DFT results

With r2SCAN, we obtain for the SrSO₄ (110) surface [#141] an E_surf of 0.51 J m-2. Calculations on the Hf₃IrPtCuInSnSb (01-12) surface [#156] with r2SCAN (remark: may be polar) yield an E_surf of 1.82 J m-2.